First-principles data

1. MoSeTe, sheet, +1.2% biaxial strain in its plane: DFT-PBEsol electron affinity 3.95 eV
2. TiSn2S3Se3, ultrathin sheet, uniaxial strain ε_xx = -1%, x ∥ shortest lattice vector: SCAN (remark: doubtful) electron affinity 6.05 eV
3. ZrS2, ultrathin sheet: DFT (LDA) electron affinity 5.47 eV
4. PbO, ultrathin sheet: DFT-PBE electron affinity 2.04 eV
5. ScAsSe2Te, ultrathin sheet: DFT-PBE (remark: doubtful) electron affinity 4.31 eV
6. As2Se3, sheet, on the lattice of As2S3: rSCAN electron affinity 3.83 eV
7. PtSe2, ultrathin sheet, biaxial strain ε_∥ = -1%: DFT (r2SCAN) electron affinity 4.41 eV
8. MoS2, sheet: WC electron affinity 4.17 eV
9. ScSbSe2Te, sheet: hybrid DFT (HSE06) (remark: doubtful) electron affinity 4.61 eV
10. BiInSe2Te, ultrathin sheet: DFT-PBEsol (remark: doubtful) electron affinity 5.04 eV
11. Tl2ClI, ultrathin sheet, biaxial strain ε_∥ = +3%: rSCAN (remark: doubtful) electron affinity 2.77 eV
12. SnGeBi4Te8, sheet, +3.6% biaxial strain in its plane: DFT-PBE electron affinity 4.75 eV
13. BiSb3Se6, ultrathin sheet: DFT-PBEsol electron affinity 4.98 eV
14. SnS, ultrathin sheet: HSE06@PBE electron affinity 2.83 eV
15. GeBi2Te4, ultrathin sheet: HSE06@PBE electron affinity 3.93 eV
16. MoTe2, ultrathin sheet: DFT (r2SCAN) electron affinity 3.93 eV
17. CdBr2, ultrathin sheet: HSE06@PBE electron affinity 3.76 eV
18. Ge4P2BrCl, sheet: hybrid DFT (HSE06) (remark: doubtful) electron affinity 4.02 eV
19. Bi3SbTe6, ultrathin sheet: DFT (r2SCAN) electron affinity 4.20 eV
20. Bi2Te3, ultrathin sheet: PBE+D3(BJ) electron affinity 4.31 eV
21. VOBr, ultrathin sheet, biaxial strain ε_∥ = +1.5%: r2SCAN+rVV10 electron affinity 5.36 eV
22. In3GaTe4, ultrathin sheet: HSE06@PBE electron affinity 3.87 eV
23. SnO, ultrathin sheet: DFT (LDA) electron affinity 2.78 eV
24. Hf3Se5Te, ultrathin sheet, uniaxial strain ε_xx = -1.6%, x ∥ shortest lattice vector: DFT (LDA) electron affinity 5.20 eV